{"compound": "a single Cr adatom at a B step (with a triangular microfacet) of Cu(111)", "method": "GGA-PBEsol", "remark": "the same calculation in r2SCAN+rVV10 missed its lab check on barriers", "migration barrier on the upper terrace, by hopping [eV]": 0.025, "edge-diffusion activation barrier at the lower step edge (hop mechanism) [eV]": 0.224, "E_hop for descent over the step (from the upper edge) [eV]": 0.582, "excess energy of the hop-down transition state over the terrace-hop transition state [eV]": 0.575, "E_ex for descent of the step (from the upper edge) [eV]": 0.229, "Ehrlich-Schwoebel (ES) barrier, exchange mechanism, as descent saddle minus terrace saddle [eV]": 0.223}
{"compound": "amorphous ternary oxide containing indium and gallium in a mole ratio of 2 to 1", "system": "In atom (with a share of the trapped electrons; neighbours O at 2.11, 2.14, 2.29, 2.37 and 2.38 Å; nearest metal In at 2.89 Å; 1.94 Å from the defect) at an O vacancy (charge 0; the missing O was bonded to 3 In; nearest metals In at 1.6 Å, In at 1.9 Å, In at 2.3 Å, In at 3.3 Å and In at 3.5 Å)", "method": "r²SCAN", "remark": "a learned potential made the glass", "excess s-electron population in the atomic sphere over that of the same atom in the absence of the defect": 0.06}
{"compound": "clean Y2O3(111) (bixbyite, space group Ia-3)", "system": "C atom (in C2H5O; bonded to 2 H, O and C) of reacted EtOH (split into C2H5O (on Y) and H (on O)), at a coverage of 0.52/nm²", "method": "HSE06 ΔSCF on r2SCAN+rVV10 geometries", "remark": "its lab check passed, but had no case like this; other products may be lower", "binding energy E_b of the carbon 1s level with respect to the vacuum level of the surface without adsorbates (calibrated to one measured line) [eV]": 291.31}
{"compound": "the aqueous equilibrium [Hf(OH)2(H2O)6]²⁺ + C6H6O3 ⇌ [Hf(C6H5O3)(OH)(H2O)4]²⁺ + 3 H2O", "system": "ligand, in any protonation state: maltolate", "method": "PBE0-D3(BJ)/SMD//B3LYP-D4 with no outer waters", "remark": "not checked against measurements, and ωB97M-V/SMD's mean absolute error on binding constants is 9.3 log units", "logarithmic equilibrium constant log K at 25 °C": 13.2}
{"compound": "Y,Ta:HfO2, orthorhombic Pbcn, 6.25% Y + 6.25% Ta on cation sites", "system": "lattice-matched to the polar phase's (001) plane under 0% biaxial strain, own minimum-energy orientation, cation disorder from a single Hf28Y2Ta2O64 SQS", "method": "r²SCAN", "remark": "not checked against measurements", "energy difference from the polar Pca2_1 film, E − E_film(Pca2_1) [meV per formula unit]": 34.5}
{"compound": "gaseous GeCl3(dmae)", "system": "name: trichloro(2-dimethylaminoethoxy)germane", "method": "binary-encounter-Bethe (BEB) theory on G0W0 levels//ωB97X-D3(BJ)", "remark": "not checked against measurements", "σ_ion (total, electron impact, 100 eV) [Å²]": 27.5, "σ_ion (total, electron impact, 200 eV) [Å²]": 21.6, "σ_ion (total, electron impact, 500 eV) [Å²]": 12.6, "σ_ion (total, electron impact, 1000 eV) [Å²]": 7.60}
{"compound": "Ge (germanium)", "space_group": "Fd-3m, no. 227", "system": "O substituting for Ge at an intrinsic stacking fault (ISF) on (111), charge state 0", "method": "PBEsol on rescaled r2SCAN geometries (VASP)", "remark": "not checked against measurements", "E_seg at the site nearest the fault plane, negative for binding [eV]": -0.162}
{"compound": "wurtzite ZnO", "space_group": "P63mc", "system": "As on O's site, net spin 2 μB at charge +1 and 1 μB at charge 0", "method": "HSE", "mass-weighted displacement ΔQ between charge states +1 and 0 [amu^½ Å]": 2.80, "largest atom displacement on changing charge state, +1/0 [Å]": 0.21}
{"compound": "GaAlAs2 (space group P-4m2) in which Se replaces 3.12% of the As atoms (6.8×10²⁰ cm⁻³)", "system": "chemically ordered alloy, periodic neutral impurities, r2SCAN lattice of the undoped host, spin-orbit coupling neglected", "method": "r²SCAN", "remark": "not checked against measurements", "shift of the lowest split CBM level upon doping [eV]": -0.145, "spectral weight of the lowest level formed by splitting of the conduction band edge E_c [%]": 36, "ΔE of the second-lowest split CBM level (doped minus undoped) [eV]": -0.038, "spectral weight of the second-lowest level of the split conduction band edge [%]": 50, "doping-induced shift of the third-lowest sublevel of the split conduction band edge [eV]": 0.029, "spectral weight of the third-lowest level into which the conduction band edge splits [%]": 11}
{"compound": "perovskite SrHfO3 with 1 La for Sr and 1 Na for Sr in 8 formula units", "system": "lowest arrangement found, stress-free, space group Pm, pseudocubic axes a ≤ b ≤ c, single domain at 0 K and fixed strain", "method": "GGA-PBEsol", "remark": "the same calculation in r2SCAN+rVV10 missed its lab check", "orientationally averaged static dielectric constant": 30.0, "static ε_r (E ∥ a)": 29.8, "b-axis static k value": 30.2, "zero-frequency relative permittivity for E ∥ c": 29.9}
{"compound": "unsupported 6-cation-layer HfO2 (-111) slab cleaved from the monoclinic P21/c phase", "system": "with 2 H2O taken up on each face, doped with 1 Si for Hf per 44 Å² cell, dopants in the second cation layer", "method": "LDA on r2SCAN+rVV10 geometries", "remark": "the same calculation in r2SCAN+rVV10 missed its lab check", "energy of segregation from the middle of the slab (negative if exothermic) [eV per Si]": -0.142}
{"compound": "Si (elemental silicon)", "system": "Ge_{Si}-Se_{Si} associate, charge +1, spin 1/2, about C3v symmetry, nucleus: Si with 3 Si at 2.34 to 2.35 Å and 1 Se at 2.51 Å, 4.21 Å from the atom with the most spin, mean of 3 alike", "method": "DD-PBE0 on HSE06 geometries", "remark": "probably depends on the cell's size", "spin-up minus spin-down electron count in the atom's Voronoi cell [electrons]": 0.098}
{"compound": "perovskite CaTiO3 with 1 Zn and 2 Nb both substituting for Ti per 8 formula units", "system": "lowest-energy config. found, stress = 0, SG P1, pseudocubic a ≤ b ≤ c", "method": "GGA-PBEsol", "remark": "not checked against measurements; the cell is polar, so this may be a frozen ferroelectric's response; includes local shifts around the defects", "ionic polarisation using formal charges [μC/cm2]": 5.3}
{"compound": "GaAs (gallium monoarsenide)", "system": "B_{Ga}-V_{Ga} associate, charge -1, spin 1, about Cs symmetry, nucleus: As with 1 B at 2.16 Å and 3 Ga at 2.49 Å, 3.56 Å from the atom with the most spin", "method": "HSE", "remark": "the isotropic part lacks core polarization; in a test radical the isotropic part was over 25% off the all-electron value", "principal HFCC A(⁷⁵As), smallest in magnitude [MHz]": 11.5, "⁷⁵As hyperfine principal component A_2 (ordered by magnitude) [MHz]": 12.5, "⁷⁵As hyperfine principal component A_zz (largest in magnitude) [MHz]": 29.8}
{"compound": "NMe3 adsorbed on bare monoclinic ZrO2(-111)", "system": "associative (non-dissociative) adsorption at 0.75 nm⁻²", "method": "rev-vdW-DF2//r2SCAN+rVV10", "adsorption energy (negative if bound) [eV]": -1.26}
{"compound": "an adlayer of atomic O on Al-terminated Ni2Al3(10-11)", "system": "1.21 nm² cell", "method": "rev-vdW-DF2", "remark": "the surface itself rearranges; lies above a mixture of thinner and denser layers in rev-vdW-DF2; may be far too high, as forms that rebuild the surface were set aside", "Φ at 14.1 adsorbates per nm² [eV]": 4.60, "mean Bader partial charge summed over each adsorbate, at 14.1 adsorbates per square nanometer [e]": -1.69}
{"compound": "SiH3F(a) → SiH3(a) + F(a) on Ti5Si3(0001)-Si/Ti", "method": "harmonic transition-state theory on r2SCAN+rVV10//rev-vdW-DF2", "remark": "the same calculation in rev-vdW-DF2 missed its lab check on barriers; run without spin, with rev-vdW-DF2's change with spin added; the program warned about an electronic state; it probably has a faster way to split", "log10 of the rate constant of the forward reaction in s⁻¹ at 200 °C": 9.0, "log10 of the rate constant of the forward reaction in s⁻¹ at 300 °C": 9.7, "log10 of the rate constant of the forward reaction in s⁻¹ at 400 °C": 10.3, "common logarithm of the rate constant of the back reaction in s⁻¹ per site, at 300 °C and unit coverages": 0.1, "log10 of the reactive sticking coefficient at 300 °C": 0.0}
{"compound": "amorphous ternary oxide containing gallium and zinc in a mole ratio of 2 to 1", "system": "O atom (bonded to 2 Ga and 1 Zn; 3.34 Å from the defect) at interstitial H (charge -1; as H on metal; nearest metals Ga at 1.6 Å, Zn at 2.1 Å, Zn at 2.8 Å, Ga at 2.9 Å and Zn at 3.5 Å)", "method": "HSE06 on r2SCAN geometries", "remark": "such values missed their lab check; a learned potential made the glass; usually not the lowest form at this charge; includes a lasting rearrangement of the glass", "¹⁷O QCC (C_Q) [MHz]": 3.62}
{"compound": "polar orthorhombic hafnium(IV) oxide", "space_group": "Pca2_1, no. 29", "system": "Si_{Hf}-Ti_{Hf} associate, ground-state configuration in each charge state", "method": "r²SCAN", "remark": "not checked against measurements", "relaxation volume of the defect with charge 0 [Å³]": -5.0, "formation energy sensitivity to equibiaxial tensile strain in the (001) plane for the defect with charge 0, ∂E_form/∂ε [meV/%]": -14, "dE_f/dε (uniaxial stress ∥ [100], tensile ε > 0, q = 0) [meV/%]": -104}
{"compound": "ZnO (space group P6_3mc) doped with 5.9×10²⁰ cm⁻³ of Tl replacing 1.39% of the Zn atoms", "system": "neutral dopants in a periodic supercell, undoped r2SCAN lattice parameters, without SOC", "method": "TASK on r2SCAN geometries", "remark": "not checked against measurements; its carriers are neither clearly free nor bound", "host-core-aligned shift of the valence band maximum (VBM) with doping [eV]": 0.005, "retained spectral weight at the valence band maximum (VBM) [%]": 98, "Tl-projected weight of the valence-band edge [%]": 0.1, "exchange splitting of the valence band maximum (minority minus majority spin) [eV]": 0.011}
{"compound": "tetragonal rutile tin(IV) oxide", "system": "Y_{Sn} defect, charge 0, spin 1/2, about Cs symmetry, nucleus: Sn with 6 O at 1.99 to 2.15 Å, 2.15 Å from the atom with the most spin", "method": "PBEsol on HSE06 geometries", "remark": "the isotropic part lacks core polarization", "isotropic ¹¹⁹Sn hyperfine coupling constant A_iso [MHz]": 128, "anisotropic ¹¹⁹Sn hyperfine coupling constant b (A∥ = a + 2b) [MHz]": 2.96}
{"compound": "an O vacancy near the interface of Al2O3 on In0.5Ga0.5As(110)", "system": "5.5 Å into the amorphous Al2O3 from interface 2, the lower (110) face of In0.5Ga0.5As against Al2O3, at a site bonded to 3 Al", "method": "HSE", "remark": "one site in one model; shallow levels aren't counted", "charge state stable throughout the band gap of In0.5Ga0.5As [e]": 0.00}
{"compound": "surface reaction CCCC(CF2)O* → CCCC(CF)O* + F* over η2-CuAl(001) (Al/Cu termination, b < c < a setting)", "method": "optB88-vdW//rev-vdW-DF2", "remark": "the same calculation in rev-vdW-DF2 missed its lab check; the saddle has no imaginary mode on a rigid slab; the saddle is mainly another motion than the bond's breaking", "activation energy from the adsorbed reactant [eV]": 0.23}
{"compound": "β-Si3N4(0001) substrate with reactive-site densities of 6.0 NH2/nm² and 6.0 NH/nm²", "system": "reaction N-H* + Co(iPr-amd)2 → N-Co(iPr-amd)* + HiPr-amd (first ligand exchange; iPr-amd = N,N'-diisopropylacetamidinato), 1.50 nm² surface cell", "method": "RPBE//r2SCAN+rVV10", "remark": "not checked against measurements", "desorption energy of the gas-phase product [eV]": -1.22}